{"formula": "Li₂O₉Pt₂Ti₂", "sg": "P1̄", "xc": "r2SCAN meta-GGA", "remark": "with most of the surface rearranged", "elongation of the equilibrium morphology": 1.19, "particle flatness (Wulff model)": 1.08, "dominant facet family's share of the equilibrium crystal shape (ECS) area [%]": 18, "average surface energy of the equilibrium crystal shape [J m-2]": 1.05, "formation energy at a particle size of 5 nm [eV/atom]": -1.869, "Wulff crystal sphericity": 0.90}
{"formula": "BiIn₂O₅", "sg": "C2/c", "xc": "r2SCAN meta-GGA", "elongation of the equilibrium morphology": 1.13, "particle flatness (Wulff model)": 1.03, "dominant facet family's share of the equilibrium crystal shape (ECS) area [%]": 34, "average surface energy of the equilibrium crystal shape [J m-2]": 0.73, "formation energy at a particle size of 5 nm [eV/atom]": -1.381, "Wulff crystal sphericity": 0.92}